At the r2SCAN+SOC level, aluminum replacing zinc (Al_Zn) (3-fold site) in SiY2Zn5 (P21/m, monoclinic) (1 out of 20) (remark: doubtful: it includes the strain energy of another functional's geometry) shows a substitution energy E_sub of -0.18 eV.
According to MS1, Au substituting for Pt in LuPtAs (P63/mmc) (1 in 12) (remark: doubtful: it includes the strain energy of another functional's geometry) has a substitution energy E_sub of 0.68 eV.
At the DFT-PBEsol level, lutetium replacing yttrium (Lu_Y) in perovskite LaO3Y (1 out of 8) shows a substitution energy E_sub of 0.00 eV.
According to hybrid DFT (HSE06), phosphorus replacing nitrogen (P_N) (site 6 of 6) in N6Ta3Y (P21/m, monoclinic) (1 out of 24) has a substitution energy E_sub of 3.61 eV.
At the PET-OMat-S (machine-learned potential) level, tin replacing gallium (Sn_Ga) in Ba2Ga3Mg6 (P31m, trigonal) (1 out of 9) shows a substitution energy E_sub of -0.57 eV.
According to DFT-PBEsol, germanium replacing gallium (Ge_Ga) in Ga2Ir2La (I4/mmm, tetragonal) (1 out of 10) has a substitution energy E_sub of -0.40 eV.
According to PET-OMat-S (machine-learned potential), nickel replacing copper (Ni_Cu) in AgCu2Pt (I4/mmm, tetragonal) (1 out of 16) has a substitution energy E_sub of 0.36 eV.
At the PET-OMat-S+D3(BJ) (machine-learned potential) level, calcium replacing strontium (Ca_Sr) (4-fold site) in HfO3Sr (Cmcm, orthorhombic) (1 out of 8) shows a substitution energy E_sub of 0.12 eV.
At the hybrid DFT (HSE06) level, vanadium replacing molybdenum in MoSiTi (Pnma, orthorhombic) (1 out of 8) shows a substitution energy E_sub of -0.53 eV.
According to DFT (LDA), bismuth replacing tellurium (Bi_Te) (site 3 of 5) in Ge3SbTe5Tl (Cm, monoclinic) (1 out of 15) (remark: doubtful: it includes the strain energy of another functional's geometry) has a substitution energy E_sub of 0.91 eV.
According to DFT (r2SCAN), tantalum replacing niobium (Ta_Nb) (12-fold site) in As4Nb5 (I4/m, tetragonal) (1 out of 15) has a substitution energy E_sub of 0.11 eV.
According to DFT (LDA), selenium replacing sulfur (Se_S) (next to 1 Ca and 3 Mo) in Chevrel phase CaMo6S8 (1 out of 16) (remark: doubtful: it includes the strain energy of another functional's geometry) has a substitution energy E_sub of 0.91 eV.